Computed values

formula  symmetry  functional  remark  net spin moment [Bohr magnetons per atom]
SnSr2O4  Pbam  r2SCAN  -  0.00
Nd2Mg7  R-3m  r²SCAN+rVV10  4f moments left out  0.00
CoTcLa6  P-31m  r²SCAN+rVV10  -  0.00
CuHf3N  Cmcm  r2SCAN  -  0.00
BaZrP2O8  P-3m1  r2SCAN  -  0.00
SrCu9Zn2  I41/amd  r2SCAN  -  0.00
Bi2Ca5Sb2  Cmce  r²SCAN+rVV10  -  0.00
CrYO4  I4_1/amd  r²SCANh  -  0.00
Rh3Sm2Ge  R-3m  r2SCAN  4f moments left out  0.00
GaSrGeH  P3m1  r²SCAN+rVV10  -  0.00
HgNa2GeTe4  I-42m  HSE06  -  0.00
Zn2Ti3O  P4_132  r2SCAN  the magnetic order is undecided  0.26